Calculated properties

Crystal; Symmetry; Theory; Result
hafnium titanium cobalt telluride (Hf3Ti3CoTe2); No. 189; r2SCAN; "elastic constant C11 215 GPa; elastic constant C12 94.2 GPa; elastic constant C13 90.3 GPa; elastic constant C33 197 GPa; elastic constant C44 90.7 GPa"
Mn3Co2RhAs3; Amm2; r2SCAN; "shear modulus 63.9 GPa; modulus of elasticity in tension 162 GPa; Poisson's ratio ν 0.27; crystal density 8.14 g/cm³; K 116 GPa; universal elastic anisotropy index 0.04"